Computed values

Compound  Symmetry  Case  Functional  Remark  Equilibrium activation energy of diffusion by Ta vacancies, from its most stable site (Ta-rich) [eV]  Equilibrium activation energy of diffusion by Ta vacancies, from its most stable site (N-rich) [eV]
Ta<sub>2</sub>N  P-31m  solute Ag atoms, chemical potentials bounded by the elemental phases or spontaneous vacancy formation, competing compounds not considered  PBEsol on r²SCAN geometries  the same calculation in r2SCAN missed its lab check  6.44  4.85